First-principles data

In + Re system (two neutral atoms in free space), collision: head-on, energy: CM frame, electronic state: lowest found / scalar-relativistic CCSD(T) (remark: not checked against measurements; lacks spin-orbit coupling, which matters here) / apsis of the collision at 1 eV: 2.203 Å / apsis of the collision at 3 eV: 2.037 Å / apsis of the collision at 10 eV: 1.799 Å / apsis of the collision at 30 eV: 1.544 Å / apsis of the collision at 100 eV: 1.245 Å